Computed values

We ran r2SCAN with half a core hole on an O atom (neighbours Ga at 1.84 Å (which has 4 O), Ga at 1.85 Å (4 O), Zn at 2.05 Å (5 O); 3.44 Å from the defect) at an O vacancy (charge 0; the missing O was bonded to 2 In and 1 Ga; nearest metals In at 1.5 Å, In at 2.0 Å, Ga at 2.9 Å, Ga at 3.2 Å and In at 3.2 Å) in InGaZnO4 (amorphous, low density, 5.53 g/cm³) (remark: such values missed their lab check; a learned potential made the glass) and found that its O K-edge absorption onset shift relative to the same atom without the defect is -0.31 eV and its O K-edge absorption centroid shift relative to the same atom without the defect is -0.05 eV.